Simulation summary

Calculations on ZrTi3S8 (R-3m) with OFR2 (remark: doubtful: the gap is so narrow that the bands may be inverted) yield a conduction-band effective mass of 0.54 m0. With r2SCAN+D3(BJ), we obtain for In2GaAl2P5 (I-4m2) a theoretical electronic band gap of 1.8 eV. Calculations on Ba4N2HBr (R-3m) with DFT-PBEsol (remark: without LO-TO splitting) yield a highest-frequency Γ mode without LO–TO splitting of 717 cm^-1. Calculations on In4SbAs5 (Imm2) with SevenNet-l3i5 (machine-learned potential) yield a ΔE_f of -0.1 eV atom⁻¹. Calculations on Ga5As4P (Imm2) with PET-OMat-S (machine-learned potential) yield a shear modulus (VRH average) of 39.96 GPa, a polycrystalline Young's modulus (Hill) of 98.83 GPa, a Poisson's ratio (Voigt–Reuss–Hill average) of 0.236, a Vickers hardness predicted by an empirical model of 6.035 GPa, an isotropic aggregate V_P of 4.880 km s⁻¹ and a S-wave velocity of the polycrystalline material of 2.866 km s⁻¹. With MACE-MPA-0+D3(BJ) (machine-learned potential), we obtain for alpha-Bi2SeO5 (uniaxially strained by +0.8% along [001]) (remark: without LO-TO splitting) a highest-frequency Γ mode without LO–TO splitting of 773 cm^-1. With DFT-HSE06, we obtain for Heusler MnFe2Ga (remark: not the ground state) a net spin moment of 2.6 μB per atom. With AK13, we obtain for sodium bismuth sulfide (Pm) (remark: doubtful) a mean clamped-ion dielectric constant of 10.11 and a n_∞ (orientational average) of 3.180.